Simulation summary

HSE06 gives a neutral Na-on-La antisite defect (Na_{La}) (site 1 of 2) in NaLa2TaO6 (space group R3) (30-atom cell) a M_tot per cell of 2 Bohr magnetons. PBEsol predicts that a (110)-oriented surface of CoGaGe (space group F-43m) (11.8 Å film) has a WF of 4.68 eV. MACE-MPA-0 (machine-learned potential) gives La2YAlO6 (space group P21/c) a transverse elastic wave velocity in the polycrystal of 3.394 km s⁻¹ and a Debye temperature from elastic constants of 477.0 K. HSE06 predicts that substitutional S on the O site (S_{O}) (site 3 of 3) in LiRuPb2O6 (space group P21/c) (1 in 24) has an average DOS within approximately ±0.4 eV of the Fermi level of 0.089 states/eV per atom, a spin polarization ratio near the Fermi energy of 33.86 %, a M_tot per cell of 6.041 Bohr magnetons and a largest single-site spin moment (m_max) of 1.502 Bohr magnetons. r2SCAN predicts that TaRu5Si4 (space group P4/mmm) (remark: doubtful) has an average DOS within approximately ±0.2 eV of the Fermi level of 0.304 states/eV per atom. PBEsol predicts that Ca4Mg3H14 (space group P-62m) has an a-axis length of 6.162 Å and a length of lattice vector c of 6.804 Å. LDA gives Cs2Zn2STe2 (space group C2/m) (remark: doubtful: it includes the strain energy of another functional's geometry) an E_f of -0.86 eV per atom. r2SCAN predicts that substitutional La on the Sr site (La_{Sr}) in Sr2RuAlO6 (space group Fm-3m) (1 in 8) (remark: not the ground state) has a ΔE_sub of -2.27 eV. SevenNet-l3i5 (machine-learned potential) predicts that a (001)-oriented surface of CsF2 (space group I4/mmm) (7.1 Å film) has a surface energy of 0.18 J/m^2. PBEsol gives Sc8C2N3 (space group C2/m) (remark: doubtful: the average over energy may be far from the value at the Fermi level itself, and can even change the other way) an average DOS within approximately ±0.4 eV of the Fermi level of 0.555 states/eV per atom. r²SCAN+SOC gives substitutional As on the Si site (As_{Si}) (next to 1 Fe, 7 Hf and 1 Si) in Hf2FeSi2 (space group C2/m) (1 in 12) (remark: doubtful: it includes the strain energy of another functional's geometry) a ΔE_sub of -0.02 eV. r²SCAN+D3(BJ)-ATM predicts that the (101) surface of TiAu2 (space group I4/mmm) (9.5 Å film) has a calculated band-gap energy of 0.00 eV. r2SCAN predicts that Ga3AlSb3As (space group Amm2) has an E_f of -0.26 eV per atom. r2SCAN gives a neutral vacancy on the Al sublattice (V_{Al}) (8-fold site) in Ni2AgAl3 (space group P4/mmm) (24-atom cell) an average outward breathing displacement of the defect's nearest neighbours of -0.001 Å and a displacement d_max of the most displaced host atom of 0.081 Å. r2SCAN gives HfV5 (space group P2/m) an atomic volume of 14.7 A^3/atom. PBEsol+DMFT predicts that V substituting for Ta in TaFeAs (space group Pnma) (1 in 8) has a maximum PM-phase persistent d-shell moment of 0.650 Bohr magnetons and a largest instantaneous d-electron local moment of 2.020 Bohr magnetons. PET-OMAD-S (machine-learned potential) gives substitutional Zr on the Hf site (Zr_{Hf}) (3-fold site) in Hf5Co2Sb (space group Fmmm) (1 in 20) a ΔE_sub of -0.08 eV. r²SCANh gives substitutional Cd on the Mn site (Cd_{Mn}) (next to 4 Co and 4 Mn) in Mn2CoAl (space group F-43m) (1 in 16) a calculated energy gap between occupied and unoccupied states of 0.000 eV. SevenNet-0 (machine-learned potential) predicts that a (110)-oriented surface of Y3Te2Se (space group I4/mmm) (8.9 Å film) has a surface energy of 0.31 J/m^2. PBEsol predicts that Ga substituting for N in AgBC4N4 (space group P-43m) (1 in 16) has a M_tot per cell of 2 Bohr magnetons and a largest single-site spin moment (m_max) of 0.761 Bohr magnetons. PBEsol predicts that PbSn3Te2Se2 (space group Cmmm) has a Debye temperature from elastic constants of 222.6 K. r²SCANh gives a neutral vacancy on the N sublattice (V_{N}) (site 2 of 2) in In3NP2 (space group P3m1) (36-atom cell) a M_tot per cell of 1 Bohr magnetons and a largest single-site spin moment (m_max) of 0.074 Bohr magnetons. r²SCAN+rVV10 gives S substituting for O (next to 1 Cr, 2 Ni and 1 Zn) in ZnCrNiO4 (space group Imma) (1 in 16) an average DOS within approximately ±0.4 eV of the Fermi level of 0.303 states/eV per atom, a spin polarization ratio near the Fermi energy of 99.69 %, a M_tot per cell of 16 Bohr magnetons and a largest single-site spin moment (m_max) of 2.478 Bohr magnetons. HISS predicts that a (010)-oriented surface of CoPt2Ni3 (space group Cm) (3.9 Å film) (remark: doubtful: the run may have ended in a false, metastable or unconverged electronic or spin state) has a magnetic moment per atom of 1.06 μ_B/atom.